Simulation summary

Within PET-MAD-S 1.6 (machine-learned potential), TaWMo4 (Cmme) (2 + 2 superlattice) is found to have a ΔE$_{f}$ of -0.04 eV per atom.
A 2D sheet of MgI$_{2}$ (two layers, parallel, I over a deeper I) was studied in r2SCAN+D3(BJ), where its electron affinity (EA) equals 2.41 eV.
tetragonal ScGaAlN$_{3}$ (No. 107) was studied in PBEsol (remark: doubtful), where its average electron effective mass equals 0.24 mₑ.
Within PBE+D3(BJ), a 2D sheet of TlGaSeTe (two layers, turned 180°, Te over a hollow) is found to have a bilayer binding energy of 0.335 J m-2.
rhombohedral LaYLuAlO$_{6}$ (No. 146) (1 + 1 superlattice) was studied in SevenNet-0 (machine-learned potential), where its volume equals 13.6 Å^3/atom.
Within PBE+D3(BJ), a 2D sheet of ScSbSeTe$_{2}$ (two layers, parallel, Se over Te) is found to have a bilayer binding energy of 0.251 J m-2.
HfVO4 (Cmmm) (1 + 1 superlattice) was studied in SevenNet-0 (machine-learned potential), where its volume equals 11.5 Å^3/atom.
A 2D sheet of BiSbSe$_{2}$Te (two layers, parallel, Se over Bi) was studied in r2SCAN+rVV10, where its ionization potential equals 5.71 eV.
Within SCAN, a sheet of WSeTe (two layers, turned 180°, Te over Se) (remark: doubtful) is found to have an ionization potential of 5.46 eV.
Ga3AlP2Sb2 (Cm) was studied in r2SCAN, where its hole effective mass (harmonic mean over directions) equals 0.181 mₑ.
A 2D sheet of InGaSeTe was studied in optB88-vdW, where its calculated direct band gap equals 1.636 eV.
A 2D sheet of GeSSe (two layers, turned 180°, S over S) was studied in PBEsol+D3 (remark: doubtful), where its E$_{vac}$ − E$_{F}$ equals 5.67 eV.
trigonal Zr$_{3}$Nb$_{3}$Hg$_{2}$ (No. 150) (3 + 3 superlattice) was studied in SevenNet-0 (machine-learned potential), where its volume equals 20.4 Å^3/atom.
Within PBE, a 2D sheet of ordered In$_{0.5}$Ga$_{0.5}$O (two layers, turned 180°, O over O) (remark: doubtful: the smearing may have much effect on the result) is found to have an electron affinity (EA) of 7.10 eV.
Within revPBE, trigonal HfTiTa$_{2}$Nb$_{2}$C$_{6}$ (No. 156) (1 + 1 superlattice) is found to have a density of states N(E) averaged over approximately E$_{F}$ ± 0.4 eV of 0.304 states/eV per atom.
Within r2SCAN, a 2D sheet of GaSb (two layers, turned 180°, Sb over Ga) is found to have a density of states N(E) averaged over approximately E$_{F}$ ± 0.2 eV of 0.386 states/eV per atom.
Within MACE-MPA-0 (machine-learned potential), orthorhombic InBAl$_{2}$Sb$_{2}$P$_{2}$ (No. 25) is found to have a B$_{0}$ of 71 GPa.
Within PBE+D3(BJ), a 2D sheet of PtSe$_{2}$ (two layers, parallel, Se over Pt) is found to have a bilayer binding energy of 0.441 J m-2.
Within PBE, triclinic CoCuAs$_{2}$P$_{2}$ (No. 1) (4 + 4 superlattice) is found to have a volume of 16.1 Å^3/atom.
A 2D sheet of Ge$_{2}$Sb$_{2}$S$_{5}$ (two layers, parallel, S over Sb) was studied in rev-vdW-DF2, where its ionization potential equals 5.62 eV.
Within PBE, a 2D sheet of WS$_{2}$ (two layers, parallel, S over W) (remark: doubtful) is found to have an electron affinity (EA) of 3.90 eV.
tetragonal ordered Ba$_{0.5}$Sr$_{0.5}$Cl$_{2}$ (No. 123) (1 + 1 superlattice) was studied in LDA, where its average electron effective mass equals 0.37 mₑ.
Measurements on Ag2Se (P212121) find a formation enthalpy of -37.67 kJ/mol. Within SevenNet-l3i5 (machine-learned potential), Ag2Se (Fm-3m) is found to have a ΔE$_{f}$ of -0.05 eV per atom.
monoclinic PdNiGeSi (No. 6) was studied in PBEsol, where its ΔE$_{f}$ equals -0.47 eV per atom.